GaPt6Ba2Sb [C2/m] by r²SCAN -> 5p orbital population per Ba atom (occupied states) 6.0, DOS-weighted average of E − E_F over occupied Ba 5p states -13.34 eV, 5d orbital population per Pt atom (occupied states) 9.2, DOS-weighted average of E − E_F over occupied Pt 5d states -3.04 eV, 4s orbital population per Ga atom (occupied states) 1.3, DOS-weighted average of E − E_F over occupied Ga 4s states -7.17 eV
KMnC3N3 [P21/c] by r²SCAN -> 2p orbital population per N atom (occupied states) 3.8, occupied N 2p band center relative to the valence band maximum -4.78 eV
FrLi2I3 [P-4m2] by r2SCAN+rVV10 -> 5p orbital population per I atom (occupied states) 5.7, occupied I 5p band center relative to the valence band maximum -0.96 eV
InIrTi6 [Pm-3] by r²SCAN -> 5p orbital population per In atom (occupied states) 2.8, DOS-weighted average of E − E_F over occupied In 5p states -2.48 eV
C18H10Cl8CuF4N2S2 [P-1] by r2SCAN+rVV10 -> 2p orbital population per N atom (occupied states) 3.6, occupied N 2p band center relative to the valence band maximum -5.59 eV, 1s orbital population per H atom (occupied states) 0.7, occupied H 1s band center relative to the valence band maximum -6.60 eV, 3d orbital population per Cu atom (occupied states) 9.3, occupied Cu 3d band center relative to the valence band maximum -2.47 eV
Pd8GeSb2 [C2/m] by r²SCAN -> 4d orbital population per Pd atom (occupied states) 9.4, DOS-weighted average of E − E_F over occupied Pd 4d states -3.01 eV, 4s orbital population per Ge atom (occupied states) 1.4, DOS-weighted average of E − E_F over occupied Ge 4s states -9.56 eV, 4p orbital population per Ge atom (occupied states) 2.7, DOS-weighted average of E − E_F over occupied Ge 4p states -4.14 eV
CaSr2BaSe4 [P2/m] by r2SCAN+rVV10 -> 5p orbital population per Ba atom (occupied states) 6.0, occupied Ba 5p band center relative to the valence band maximum -11.74 eV, 4p orbital population per Se atom (occupied states) 5.5, occupied Se 4p band center relative to the valence band maximum -1.19 eV
SnAl4Y [F-43m] by r²SCAN -> 4d orbital population per Y atom (occupied states) 2.3, DOS-weighted average of E − E_F over occupied Y 4d states -1.99 eV, 3p orbital population per Al atom (occupied states) 2.1, DOS-weighted average of E − E_F over occupied Al 3p states -3.54 eV, 5s orbital population per Sn atom (occupied states) 1.5, DOS-weighted average of E − E_F over occupied Sn 5s states -6.19 eV
Pt2GaSi2 [P63/mmc] by r²SCAN -> 3p orbital population per Si atom (occupied states) 2.6, DOS-weighted average of E − E_F over occupied Si 3p states -4.88 eV
C4H5FO2 [P21/c] by r2SCAN+rVV10 -> 2p orbital population per F atom (occupied states) 5.3, occupied F 2p band center relative to the valence band maximum -5.32 eV
Ag2In2Bi [P4/mbm] by r²SCAN -> 4d orbital population per Ag atom (occupied states) 9.8, DOS-weighted average of E − E_F over occupied Ag 4d states -5.23 eV, 5s orbital population per In atom (occupied states) 1.5, DOS-weighted average of E − E_F over occupied In 5s states -4.92 eV, 5p orbital population per In atom (occupied states) 1.9, DOS-weighted average of E − E_F over occupied In 5p states -3.56 eV
BeNa2GeTe4 [I-4] by r2SCAN+rVV10 -> 4s orbital population per Ge atom (occupied states) 1.4, occupied Ge 4s band center relative to the valence band maximum -9.15 eV, 4p orbital population per Ge atom (occupied states) 2.5, 5s orbital population per Te atom (occupied states) 1.7, occupied Te 5s band center relative to the valence band maximum -10.67 eV, 5p orbital population per Te atom (occupied states) 4.5
SnNiCeH [Pnma] by r²SCAN -> 5d orbital population per Ce atom (occupied states) 2.3, DOS-weighted average of E − E_F over occupied Ce 5d states -3.04 eV, 4f orbital population per Ce atom (occupied states) 1.2, DOS-weighted average of E − E_F over occupied Ce 4f states -0.42 eV, 3d orbital population per Ni atom (occupied states) 8.8, DOS-weighted average of E − E_F over occupied Ni 3d states -2.09 eV
Ni2Ba2ClF7 [P21/m] by r2SCAN+U -> 5p orbital population per Ba atom (occupied states) 6.0, occupied Ba 5p band center relative to the valence band maximum -9.65 eV, 3d orbital population per Ni atom (occupied states) 8.2, occupied Ni 3d band center relative to the valence band maximum -1.73 eV, 3p orbital population per Cl atom (occupied states) 5.7, occupied Cl 3p band center relative to the valence band maximum -1.37 eV
Li6PS5At [Cc] by r²SCAN -> 3p orbital population per P atom (occupied states) 2.8, 3p orbital population per S atom (occupied states) 5.0, occupied S 3p band center relative to the valence band maximum -1.60 eV, 6p orbital population per At atom (occupied states) 5.6, occupied At 6p band center relative to the valence band maximum -0.79 eV
Pt4Mg5Ge [P4/mmm] by r²SCAN -> 5d orbital population per Pt atom (occupied states) 9.4, DOS-weighted average of E − E_F over occupied Pt 5d states -3.35 eV, 4s orbital population per Ge atom (occupied states) 1.8, DOS-weighted average of E − E_F over occupied Ge 4s states -8.32 eV, 4p orbital population per Ge atom (occupied states) 3.4, DOS-weighted average of E − E_F over occupied Ge 4p states -3.24 eV
Sn4Cu4Nd3 [Immm] by r²SCAN -> 5p orbital population per Sn atom (occupied states) 3.1, DOS-weighted average of E − E_F over occupied Sn 5p states -2.42 eV
La5GeSi2 [I4/mcm] by r²SCAN -> 5d orbital population per La atom (occupied states) 2.2, DOS-weighted average of E − E_F over occupied La 5d states -1.58 eV, 4f orbital population per La atom (occupied states) 0.1, DOS-weighted average of E − E_F over occupied La 4f states -1.27 eV, 4s orbital population per Ge atom (occupied states) 1.4, DOS-weighted average of E − E_F over occupied Ge 4s states -7.93 eV
URuH5 [Immm] by r²SCAN -> 1s orbital population per H atom (occupied states) 1.0, DOS-weighted average of E − E_F over occupied H 1s states -5.24 eV
HTeSe2 [C2/m] by r2SCAN+rVV10 -> 4p orbital population per Se atom (occupied states) 4.4, DOS-weighted average of E − E_F over occupied Se 4p states -3.32 eV
ScSi3 [Cmcm] by r²SCAN -> 3d orbital population per Sc atom (occupied states) 2.1, DOS-weighted average of E − E_F over occupied Sc 3d states -2.22 eV, 3p orbital population per Si atom (occupied states) 2.8, DOS-weighted average of E − E_F over occupied Si 3p states -3.58 eV
Pd3CoLa6 [P21/c] by r²SCAN -> 5d orbital population per La atom (occupied states) 2.1, DOS-weighted average of E − E_F over occupied La 5d states -1.76 eV, 4f orbital population per La atom (occupied states) 0.2, DOS-weighted average of E − E_F over occupied La 4f states -1.85 eV, 3d orbital population per Co atom (occupied states) 7.9, DOS-weighted average of E − E_F over occupied Co 3d states -1.84 eV
Zr3Hf2MgN6 [C2/m] by r²SCAN -> 5d orbital population per Hf atom (occupied states) 2.3, DOS-weighted average of E − E_F over occupied Hf 5d states -4.70 eV, 4d orbital population per Zr atom (occupied states) 2.4, DOS-weighted average of E − E_F over occupied Zr 4d states -4.20 eV, 2p orbital population per N atom (occupied states) 4.2, DOS-weighted average of E − E_F over occupied N 2p states -5.05 eV
AgIr2Y2 [Immm] by r²SCAN -> 4d orbital population per Y atom (occupied states) 2.0, DOS-weighted average of E − E_F over occupied Y 4d states -2.67 eV, 5d orbital population per Ir atom (occupied states) 8.1, DOS-weighted average of E − E_F over occupied Ir 5d states -2.57 eV, 4d orbital population per Ag atom (occupied states) 9.7, DOS-weighted average of E − E_F over occupied Ag 4d states -5.03 eV
RuTaS4 [Pmn21] by r2SCAN+rVV10 -> 4d orbital population per Ru atom (occupied states) 6.7, DOS-weighted average of E − E_F over occupied Ru 4d states -2.96 eV, 5d orbital population per Ta atom (occupied states) 3.7, 3p orbital population per S atom (occupied states) 4.4, DOS-weighted average of E − E_F over occupied S 3p states -3.29 eV
Sn2CdSrCl8 [P-1] by r2SCAN+rVV10 -> 4d orbital population per Cd atom (occupied states) 10, occupied Cd 4d band center relative to the valence band maximum -7.64 eV, 5s orbital population per Sn atom (occupied states) 1.9, occupied Sn 5s band center relative to the valence band maximum -4.31 eV, 5p orbital population per Sn atom (occupied states) 1.3, 3p orbital population per Cl atom (occupied states) 5.6
C6H5Cl3Se [P-1] by r2SCAN+rVV10 -> 2p orbital population per C atom (occupied states) 3.1, 1s orbital population per H atom (occupied states) 0.7, occupied H 1s band center relative to the valence band maximum -5.17 eV, 4p orbital population per Se atom (occupied states) 3.1, 3p orbital population per Cl atom (occupied states) 5.3, occupied Cl 3p band center relative to the valence band maximum -2.04 eV
Ga2Mg2CaBa [P-3m1] by r²SCAN -> 5p orbital population per Ba atom (occupied states) 6.0, DOS-weighted average of E − E_F over occupied Ba 5p states -14.02 eV, 4s orbital population per Ga atom (occupied states) 1.7, DOS-weighted average of E − E_F over occupied Ga 4s states -5.90 eV, 4p orbital population per Ga atom (occupied states) 3.5, DOS-weighted average of E − E_F over occupied Ga 4p states -1.34 eV
SnIr2Mg2 [Immm] by r²SCAN -> 5d orbital population per Ir atom (occupied states) 8.4, DOS-weighted average of E − E_F over occupied Ir 5d states -2.68 eV, 5s orbital population per Sn atom (occupied states) 1.5, DOS-weighted average of E − E_F over occupied Sn 5s states -8.37 eV, 5p orbital population per Sn atom (occupied states) 3.0, DOS-weighted average of E − E_F over occupied Sn 5p states -4.20 eV
CoBaO2Br [Cmcm] by r2SCAN+U -> 4p orbital population per Br atom (occupied states) 5.8, occupied Br 4p band center relative to the valence band maximum -1.20 eV
RhAg2TlF8 [P2/m] by r²SCAN -> 4d orbital population per Rh atom (occupied states) 7.0, occupied Rh 4d band center relative to the valence band maximum -2.23 eV, 2p orbital population per F atom (occupied states) 5.6, occupied F 2p band center relative to the valence band maximum -4.75 eV
In3NiCa2 [Pmm2] by r²SCAN -> 3d orbital population per Ni atom (occupied states) 9.0, DOS-weighted average of E − E_F over occupied Ni 3d states -1.14 eV, 5s orbital population per In atom (occupied states) 1.3, DOS-weighted average of E − E_F over occupied In 5s states -5.61 eV, 5p orbital population per In atom (occupied states) 2.6, DOS-weighted average of E − E_F over occupied In 5p states -2.18 eV